Simulation summary

Crystal; System; Theory; Remark; Result
SiO₂ on (001) silicon; Si dangling bond (backed by three Si, a model of the Pb1 centre) near the interface, 0.6 Å into the Si from interface 2, total charge 0, reaction: Si-H + H2O → Si-OH + H2; r2SCAN + harmonic transition-state theory; "one path at one site in one model; only H's modes are counted; no tunnelling; not checked against measurements"; "factor by which the forward reaction is faster with hydrogen than with deuterium at 125 °C 5.3; factor by which the forward reaction is faster with hydrogen than with deuterium at 400 °C 2.8"
normal O site near the interface of an amorphous Al₂O₃ film on amorphous In₃GaZn₂O₈; 3.2 Å into the amorphous Al2O3 from interface 1, total charge +1, reaction: O-H → H on another O, sought towards the channel's middle; r2SCAN + harmonic transition-state theory; "one path at one site in one model; only H's modes are counted; no tunnelling; not checked against measurements"; "factor by which the forward reaction is faster with hydrogen than with deuterium at 125 °C 3.9; factor by which the forward reaction is faster with hydrogen than with deuterium at 400 °C 2.4"
ordinary near-interfacial Si–Si bond in a SiO₂-on-Si₀.₅Ge₀.₅(001) stack (Si₀.₅Ge₀.₅ strained to a∥ = a_Si); 1.6 Å into the Si0.5Ge0.5 from interface 1, total charge 0, reaction: among the atoms of Si-Si + H2O, a step that breaks Si-Si and O-H and forms Si-O, Si-H and Si-O; r2SCAN + harmonic transition-state theory; "one path at one site in one model; a more direct path may be much lower; only H's modes are counted; no tunnelling; not checked against measurements"; "factor by which the forward reaction is faster with hydrogen than with deuterium at 125 °C 4.8; factor by which the forward reaction is faster with hydrogen than with deuterium at 400 °C 2.7; reverse-rate isotope ratio, H over D, at T = 125 °C 1.8; reverse-rate isotope ratio, H over D, at T = 400 °C 1.6"
regular O atom near the interface of amorphous Al2O3 on ZnO(11-20); 3.5 Å into the amorphous Al2O3 from interface 2, total charge +1, reaction: O-H → H on another O, sought towards the channel's middle; r2SCAN + harmonic transition-state theory; "one path at one site in one model; the bonds that change differ from those named; only H's modes are counted; no tunnelling; not checked against measurements"; "factor by which the forward reaction is faster with hydrogen than with deuterium at 125 °C 3.7; factor by which the forward reaction is faster with hydrogen than with deuterium at 400 °C 2.3; reverse-rate isotope ratio, H over D, at T = 125 °C 2.3; reverse-rate isotope ratio, H over D, at T = 400 °C 1.8"
Si dangling bond with three O back bonds near the interface of SiO₂ on 4H-SiC{0001} polar faces; 4.6 Å into the amorphous SiO2 from interface 1, the Si face, (0001), of 4H-SiC against SiO2, total charge 0, reaction: Si• + HF → Si-F + H; r2SCAN + harmonic transition-state theory; "one path at one site in one model; the released atom ends up bonded, not free; an end point may not be fully relaxed; more than one step, with one saddle converged; the reactants have a lower arrangement; only H's modes are counted; no tunnelling; not checked against measurements"; "factor by which the forward reaction is faster with hydrogen than with deuterium at 125 °C 4.7; factor by which the forward reaction is faster with hydrogen than with deuterium at 400 °C 2.7"
normal O site near the interface of an amorphous HfO₂ film on amorphous InGaZnO₄; 4.1 Å into the amorphous InGaZnO4 from interface 2, total charge +1, reaction: O-H → H on another O, sought towards the channel's middle; r2SCAN + harmonic transition-state theory; "one path at one site in one model; only H's modes are counted, with one too many at the saddle; no tunnelling; not checked against measurements"; "factor by which the forward reaction is faster with hydrogen than with deuterium at 125 °C 1.8; factor by which the forward reaction is faster with hydrogen than with deuterium at 400 °C 1.4"
SiO₂ on Si₀.₇₅Ge₀.₂₅(001) strained to the silicon lattice; Si dangling bond (backed by two Si and one Ge, a model of the Pb1 centre) near the interface, 1.0 Å into the Si0.75Ge0.25 from interface 1, total charge 0, reaction: Si• + H2O → Si-OH + H; r2SCAN + harmonic transition-state theory; "one path at one site in one model; the released atom ends up bonded, not free; an end point may not be fully relaxed; only H's modes are counted; no tunnelling; not checked against measurements"; "factor by which the forward reaction is faster with hydrogen than with deuterium at 125 °C 4.6; factor by which the forward reaction is faster with hydrogen than with deuterium at 400 °C 2.6; reverse-rate isotope ratio, H over D, at T = 125 °C 2.2; reverse-rate isotope ratio, H over D, at T = 400 °C 1.7"
V_O near the a-Al₂O₃/bixbyite-In₂O₃(001) interface; 2.4 Å into the bixbyite In2O3 from interface 1, total charge +1, reaction: H in the O vacancy → the vacancy + H on a nearby anion; r2SCAN + harmonic transition-state theory; "one path at one site in one model; only H's modes are counted; no tunnelling; not checked against measurements"; "factor by which the forward reaction is faster with hydrogen than with deuterium at 125 °C 1.6; factor by which the forward reaction is faster with hydrogen than with deuterium at 400 °C 1.5"
missing O atom near the interface of amorphous SiO₂ with amorphous InGaZnO₄, atomistic model 2; 3.2 Å into the amorphous InGaZnO4 from interface 1, total charge +1, reaction: H in the O vacancy → the vacancy + H on a nearby anion; r2SCAN + harmonic transition-state theory; "one path at one site in one model; only H's modes are counted; no tunnelling; not checked against measurements"; "factor by which the forward reaction is faster with hydrogen than with deuterium at 125 °C 1.8; factor by which the forward reaction is faster with hydrogen than with deuterium at 400 °C 1.6; reverse-rate isotope ratio, H over D, at T = 125 °C 4.1; reverse-rate isotope ratio, H over D, at T = 400 °C 2.4"
vacant O site near the boundary between non-crystalline HfO₂ and non-crystalline In₂O₃; 0.3 Å into the amorphous In2O3 from interface 2, total charge +1, reaction: H in the O vacancy → the vacancy + H on a nearby anion; r2SCAN + harmonic transition-state theory; "one path at one site in one model; only H's modes are counted; no tunnelling; not checked against measurements"; "factor by which the forward reaction is faster with hydrogen than with deuterium at 125 °C 1.7; factor by which the forward reaction is faster with hydrogen than with deuterium at 400 °C 1.5"
Si dangling bond (two Si and one O back bonds) near the interface of HfO₂ on Si(001) with a SiO₂ interlayer; 0.5 Å into the Si from interface 4, the lower (001) face of Si against SiO2, total charge 0, reaction: Si-H → bare Si + H on a nearby anion; r2SCAN + harmonic transition-state theory; "one path at one site in one model; only H's modes are counted, with one too many at the saddle; no tunnelling; the same calculation in HSE06 missed its lab check"; "factor by which the forward reaction is faster with hydrogen than with deuterium at 125 °C 1.3; factor by which the forward reaction is faster with hydrogen than with deuterium at 400 °C 1.2"